Computed values

[r²SCAN+U] CuCd2(PO4)2 in No. 2: mass density = 4.84 g/cm3, energy relative to competing phases = -16 meV per atom
[HSE06] Sn3WO6 in No. 173: calculated bandgap energy = 2.57 eV